Calculated properties

HfZrTaNb2N5 in Imm2
functional: SCAN
remark: doubtful: it includes the strain energy of another functional's geometry
E_mix (ref. Zr₂TaNb₂N₅ and Hf₂TaNb₂N₅, both Imm2): -0.584 meV/atom